r2SCAN run on diamond cubic Si (Fd-3m), C interstitial complexed with Zn on a lattice site, net spin 1 μB at charge +1 and 0 μB at charge 0 (remark: it has rearranged away from the named sites; the same atoms are lower as another defect; such barriers missed their lab check, and real ones can be far lower) finished: Marcus capture barrier (electron capture at charge +1) = 0.20 eV, classical capture barrier from the configuration-coordinate curves (hole capture at charge 0) = 0.02 eV, Marcus capture barrier (hole capture at charge 0) = 0.01 eV
HSE06 run on sapphire (Al₂O₃), Te replacing O, net spin 1 μB at charge +3 and 0 μB at charge +2, in a metastable form at charge +2 (remark: one charge is never the lowest (negative U); such barriers missed their lab check, and real ones can be far lower) finished: Marcus capture barrier (electron capture at charge +3) = 1.52 eV, classical capture barrier from the configuration-coordinate curves (hole capture at charge +2) = 0.87 eV, Marcus capture barrier (hole capture at charge +2) = 0.72 eV
HSE06 run on 4H-SiC (P6₃mc), Si vacancy complexed with P replacing Si, on the hexagonal site of Si and the quasi-cubic site of Si, net spin 3 μB at charge 0 and 2 μB at charge -1, in a metastable form at charge -1 (remark: the spin is unsure; such barriers missed their lab check, and real ones can be far lower) finished: Marcus capture barrier (electron capture at charge 0) = 0.98 eV, classical capture barrier from the configuration-coordinate curves (hole capture at charge -1) = 2.15 eV, Marcus capture barrier (hole capture at charge -1) = 2.14 eV
r2SCAN run on cubic GaAs, As vacancy complexed with N replacing As, net spin 0 μB at charge +3 and 1 μB at charge +2 (remark: one charge is never the lowest (negative U); other motions may carry the capture; one charge would lose its carrier to a band; such barriers missed their lab check, and real ones can be far lower) finished: Marcus capture barrier (electron capture at charge +3) = 0.23 eV